First-principles data

## MnFeSi2 (P21), (100) surface, 8.9 Å film
PBEsol results
DOS within ~0.2 eV of EF: 0.768 states/eV per atom
DOS spin polarization near EF: -41.15 %
largest on-site spin moment: 2.566 Bohr magnetons

## Mn2Pd3 (I4/mmm)
r2SCAN+rVV10 results
remark: not the ground state
DOS within ~0.2 eV of EF: 0.349 states/eV per atom
DOS spin polarization near EF: -34.10 %
largest on-site spin moment: 4.196 Bohr magnetons
experiment: Mn2Pd3 (phase not stated): ordered moment = 4.1 μB (for Mn, neutron diffraction)

## ScTiSnN (P63mc), (10-10) surface, 13.7 Å film
HSE06 results
DOS within ~0.2 eV of EF: 0.408 states/eV per atom

## ScPd5Ag2, slab model of the (100) surface, t_film ≈ 8 Å, surface ∥ parent {110}_tet
HSE06 results
DOS within ~0.2 eV of EF: 0.299 states/eV per atom

## tetragonal Ru4RhAl5 (No. 123)
HSE06 results
DOS within ~0.2 eV of EF: 0.518 states/eV per atom

## tetragonal MgLu2Ge2 (No. 127), (100) facet, d_slab = 14.1 Å
optB88-vdW results
DOS within ~0.2 eV of EF: 0.357 states/eV per atom

## hexagonal Ba4Rh2AuZn (No. 187), (11-20) facet, d_slab = 11.3 Å
PBEsol results
DOS within ~0.2 eV of EF: 0.665 states/eV per atom

## hexagonal BaAg2 (No. 191), (11-20) facet, d_slab = 7.2 Å
PBEsol results
DOS within ~0.2 eV of EF: 0.381 states/eV per atom

## tetragonal MnFe4Ni5 (No. 83), (101) facet, d_slab = 8.9 Å
BLYP results
DOS within ~0.2 eV of EF: 0.891 states/eV per atom
DOS spin polarization near EF: -64.30 %
largest on-site spin moment: 3.504 Bohr magnetons

## AuSn5P4 (I4/mmm), (100) surface, 3.9 Å film
HSEsol results
remark: doubtful
DOS within ~0.2 eV of EF: 0.360 states/eV per atom

## tetragonal Ti2NbCN2 (No. 139), (110) facet, d_slab = 8.6 Å
r²SCAN results
DOS within ~0.2 eV of EF: 0.426 states/eV per atom

## tetragonal RuCo4Ni2 (No. 107), (100) facet, d_slab = 3.8 Å
r²SCAN results
DOS within ~0.2 eV of EF: 1.004 states/eV per atom
DOS spin polarization near EF: -61.51 %
largest on-site spin moment: 2.124 Bohr magnetons

## tetragonal TaNi4P2 (No. 136), (001) facet, d_slab = 8.7 Å
r²SCAN results
DOS within ~0.2 eV of EF: 0.688 states/eV per atom

## hexagonal Pt2SnBi (No. 187), (11-20) facet, d_slab = 6.4 Å
HSE12s results
DOS within ~0.2 eV of EF: 0.434 states/eV per atom

## HfTaSe2Te2 (C2/m), sheet, 1 layer
r2SCAN+D3(BJ)-ATM results
remark: doubtful
DOS within ~0.2 eV of EF: 0.478 states/eV per atom

## triclinic Ta8Nb5 (No. 2), (100) facet, d_slab = 5.2 Å
PBEsol results
DOS within ~0.2 eV of EF: 1.335 states/eV per atom

## NiAl2 (C2/m), (100) surface, 6.4 Å film
PBEsol results
remark: doubtful
DOS within ~0.2 eV of EF: 0.487 states/eV per atom

## Hf2Co2Au (P4/mbm), (101) surface, 10.2 Å film
PBEsol results
DOS within ~0.2 eV of EF: 0.800 states/eV per atom

## Sc2C (P-3m1), (10-10) surface, 8.5 Å film
HSE06 results
DOS within ~0.2 eV of EF: 0.631 states/eV per atom

## MgHf2Ni2, slab model of the (100) surface, approximately 7 Å thick, indexed in the ordered unit cell, with Zr on the outermost Hf sites
rev-vdW-DF2 results
DOS within ~0.2 eV of EF: 0.903 states/eV per atom

## tetragonal Ta5Rh (No. 123), (110) facet, d_slab = 4.6 Å
PBEsol results
DOS within ~0.2 eV of EF: 1.351 states/eV per atom

## MgAg3, slab model of the (0001) surface, ~7 Å thick
BLYP results
DOS within ~0.2 eV of EF: 0.206 states/eV per atom

## Pt2CuAl (I4/mmm), (100) surface, 4.0 Å film
PBEsol results
DOS within ~0.2 eV of EF: 0.416 states/eV per atom

## tetragonal Au5Cu4 (No. 139), (001) facet, d_slab = 5.5 Å
PBEsol results
remark: doubtful
DOS within ~0.2 eV of EF: 0.311 states/eV per atom